r2SCAN+rVV10 gives stannite Cu2ZnSiTe4 (I-42m) a shear modulus of elasticity of 28 GPa and a Young modulus of 73 GPa. r²SCAN gives gadolinium fluoride sulfate (P2₁/c, no. 14) a shear modulus of elasticity of 40 GPa and a Young modulus of 107 GPa. r²SCAN gives Ba₃Ge₅ (Cmcm, no. 63) a shear modulus of elasticity of 25 GPa and a Young modulus of 62 GPa. r²SCAN gives europium thiosilicate (P2₁/m, no. 11) a shear modulus of elasticity of 18 GPa and a Young modulus of 48 GPa.